First-principles data

silicon oxidation by aqueous H₂O₂ in the cluster approximation (Si-Si bond of SiH₂(OH)-Si(SiH₃)₃), 3 extra explicit H2O, [etchant] = 1 M, multistep oxidation pathway / PBE0-D3(BJ)/SMD//B3LYP-D4 (remark: this method missed its lab check; a structure keeps a stray imaginary mode) / relative free energy ΔG of the adduct IM1 at 25 °C (separated reactants taken as zero) 65.6 kJ/mol